DFT results

When orthorhombic Mg₈SbTe₆I [Pmn2₁] is calculated with HSE06 hybrid DFT, the computed band gap with SOC is 2.68 eV.
When triclinic (H₃O)₆Sn₂SbCl₁₈·24H₂O [P1̄] is calculated with HSE06 hybrid DFT, the computed band gap with SOC is 1.01 eV.
When cubic La₅Y₃O₁₂ [I2₁3] is calculated with HSE06 hybrid DFT, the computed band gap with SOC is 5.14 eV and the decomposition energy (negative if stable) is 20 meV per atom.
We ran r2SCANh on rhombohedral Zn₁₅Ti₁₆SnO₄₈ [R3] and found that its computed band gap with SOC is 1.74 eV, its ρ_calc is 5.26 g/cm3 and its decomposition energy (negative if stable) is 35 meV per atom.